Simulation summary

At the PET-OMat-S (machine-learned potential) level, Zr2Nb3C2N3 [R3m] shows a heat of formation of -1.12 eV per atom.
At the PET-MAD-S 1.6 (machine-learned potential) level, TaRuN2 [P-6] shows a heat of formation of -0.44 eV per atom.
According to RPBE, FeCoB2 [Pmn21] (remark: doubtful: it includes the strain energy of another functional's geometry) has a heat of formation of -0.30 eV per atom.
According to PBEsol, ZrGeCSi [P3m1] has a heat of formation of -0.11 eV per atom.
According to LAK, InAl5As2Sb4 [P3m1] (remark: doubtful: it includes the strain energy of another functional's geometry) has a heat of formation of -0.31 eV per atom.
At the PBE+D3(BJ) level, ordered Hf0.5Zr0.5S2 [C2/m] shows a heat of formation of -1.68 eV per atom.
At the PBEsol level, Pt3Ni3GeSi5 [Pm] shows a heat of formation of -0.53 eV per atom.
According to PBE, Cr6RuCoN2 [P4/mmm] has a heat of formation of -0.14 eV per atom.
According to PBEsol, YNbO4 [Pmn21] has a heat of formation of -3.08 eV per atom.
According to PBEsol, BeSiN2 [P-6m2] (remark: doubtful) has a heat of formation of -0.26 eV per atom.
At the PBEsol level, Cu2AlGaO4 [Imm2] shows a heat of formation of -1.74 eV per atom.
At the r²SCAN level, Zr3NbN4 [Imma] shows a heat of formation of -1.77 eV per atom.